Calculated properties

Na₆O₉S₂ (space group Fm-3m) by r2SCAN → elastic constant (C11) 86.1 GPa, elastic constant (C12) 30.0 GPa, elastic constant (C44) 21.6 GPa
Co₂Sc₂Zn (space group C2/c) by r2SCAN → elastic constant (C44) 31.9 GPa, elastic constant (C55) 39.8 GPa, elastic constant (C66) 38.0 GPa, elastic constant (C15) -20.8 GPa, elastic constant (C25) 2.9 GPa, elastic constant (C35) 3.9 GPa
Nb₂O₁₂P₃ (space group C2/c) by r2SCAN → elastic constant (C46) -9.3 GPa
BiRuS (space group P21/c) by r2SCAN → elastic constant (C11) 225 GPa, elastic constant (C12) 74.7 GPa, elastic constant (C13) 68.7 GPa, elastic constant (C22) 270 GPa, elastic constant (C23) 60.4 GPa, elastic constant (C33) 238 GPa
La₃S₆Sc (space group Pnnm) by r2SCAN → elastic constant (C11) 121 GPa, elastic constant (C12) 56.2 GPa, elastic constant (C13) 47.0 GPa, elastic constant (C22) 110 GPa, elastic constant (C23) 50.4 GPa, elastic constant (C33) 143 GPa
Ba₃CaZn₂ (space group P4mm) by r2SCAN → elastic constant (C11) 32.8 GPa, elastic constant (C12) 11.1 GPa, elastic constant (C13) 8.8 GPa, elastic constant (C33) 25.0 GPa, elastic constant (C44) 8.7 GPa, elastic constant (C66) 13.9 GPa
C₂I₃N₂Rb (space group Pmmn) by r²SCAN+rVV10 → elastic constant (C11) 16.7 GPa, elastic constant (C12) 3.8 GPa, elastic constant (C13) 4.3 GPa, elastic constant (C22) 32.7 GPa, elastic constant (C23) 11.9 GPa, elastic constant (C33) 18.9 GPa
Au₅Ca₄Zn₃ (space group Pm) by r2SCAN → elastic constant (C11) 84.4 GPa, elastic constant (C12) 46.5 GPa, elastic constant (C13) 48.4 GPa, elastic constant (C22) 102 GPa, elastic constant (C23) 80.1 GPa, elastic constant (C33) 99.1 GPa